DFT results

C4 Nb1 Si1 Ti2 (P3m1) was studied in WC (remark: doubtful: it includes the strain energy of another functional's geometry), where its formation energy equals -0.07 eV per atom.
Within r2SCAN meta-GGA, Ag1 Ca2 F6 Li1 (R3) is found to have a formation energy of -3.32 eV per atom.
Al1 Ga3 Pd4 Y2 (Amm2) was studied in DFT (PBEsol), where its formation energy equals -0.81 eV per atom.
Cd1 Mg2 Se4 Zn1 (R3m) was studied in DFT-LDA, where its formation energy equals -0.90 eV per atom.
C1 Hf3 N3 Zr1 (P4/mmm) was studied in DFT-LDA, where its formation energy equals -1.92 eV per atom.
LiSr2AgO4 (P4/mmm) was studied in AM05, where its formation energy equals -1.92 eV per atom.
Within optB86b-vdW, Bi1 I6 In2 Li1 (R3) (remark: doubtful: it includes the strain energy of another functional's geometry) is found to have a formation energy of -0.87 eV per atom.
Within MS-PBEl, CsRbK2I4 (P2/m) is found to have a formation energy of -1.63 eV per atom.
Within r2SCAN+D3(BJ), Br1 Cl1 I1 Li3 (Cc) (remark: doubtful: it includes the strain energy of another functional's geometry) is found to have a formation energy of -1.86 eV per atom.
SrHfO3 (strontium hafnate) (R-3c) was studied in DFT-LDA, where its formation energy equals -3.72 eV per atom. As measured, SrHfO3 (monoclinic) has a formation enthalpy of -1827 kJ/mol.
NbNiAl2 (Pmmn) was studied in BLYP (remark: doubtful: it includes the strain energy of another functional's geometry), where its formation energy equals -0.35 eV per atom.
Within r2SCAN+rVV10+SOC, Al1 In3 N2 P2 (Amm2) is found to have a formation energy of -0.25 eV per atom.
Within DFT (PBEsol), h-yttrium indium oxide is found to have a formation energy of -2.65 eV per atom.
Within DFT (PBEsol), La5 Nb2 O12 (C2/m) is found to have a formation energy of -3.31 eV per atom.
Ca1 Ga4 Pt2 Sr1 (Amm2) was studied in PET-OMat-S (machine-learned potential), where its formation energy equals -0.74 eV per atom.
Ag1 Mg1 Y2 (P4/mmm) was studied in DFT-LDA, where its formation energy equals -0.22 eV per atom.
Mg5 Pb1 Se6 (C2/m) was studied in SCAN+rVV10, where its formation energy equals -1.25 eV per atom.
Within r2SCAN+rVV10, Fe1 Mn2 Pb1 (F-43m) (remark: not the ground state) is found to have a formation energy of 0.35 eV per atom.
Within r2SCAN meta-GGA, Al5 Ir1 (I4/mcm) is found to have a formation energy of -0.50 eV per atom.
In6AlAs7 (I-4m2) was studied in SOGGA11 (remark: doubtful: it includes the strain energy of another functional's geometry), where its formation energy equals -0.22 eV per atom.
Within rSCAN, In3AlO6 (P-6m2) (remark: doubtful: it includes the strain energy of another functional's geometry) is found to have a formation energy of -2.16 eV per atom.
KRb3AuICl2 (Pm) was studied in MACE-MPA-0 (machine-learned potential), where its formation energy equals -1.49 eV per atom.
Hf2 O6 Pb1 Sr1 (Imm2) was studied in r2SCAN meta-GGA, where its formation energy equals -3.20 eV per atom.
F6 Hg1 Rb2 (Fm-3m) was studied in PET-MAD-S 1.6 (machine-learned potential), where its formation energy equals -1.98 eV per atom.